Calculated properties

Crystal	Symmetry	Theory	Valence-band separation Ev1 − Ev2 [eV]
SmScSe3	Cmcm, #63	r2SCAN meta-GGA	0.22
BaTiGe2O7	C2	r2SCAN meta-GGA	0.12